Simulation summary

With r²SCAN with spin–orbit coupling, we obtain for CuNbN2 in R-3m (remark: The undoped crystal's own electrons and holes change the coefficient by 10 μV/K or more up to 10¹⁸ per cm³ at 600 K and up to 10¹⁹ at 900 K, and the second set's often at heavier doping and lower temperature too. Those values hang on the gap, and on giving electrons and holes the same relaxation time. r2SCAN usually makes a gap too narrow. HSE06 gives these bands a gap of 1.12 eV) an intrinsic Seebeck coefficient along the a axis at 300 K of 69 uV/K, an intrinsic Seebeck coefficient along the a axis at 600 K of 24 uV/K, an intrinsic Seebeck coefficient along the a axis at 900 K of -19 uV/K, an intrinsic Scc(300 K) of -238 uV/K, an intrinsic Scc(600 K) of -112 uV/K and an intrinsic Scc(900 K) of -50 uV/K. With HSE06 with spin–orbit coupling, we obtain for YAuGe in P63mc an intrinsic S at 300 K of -30 uV/K, an intrinsic S at 600 K of -25 uV/K and an intrinsic S at 900 K of -14 uV/K.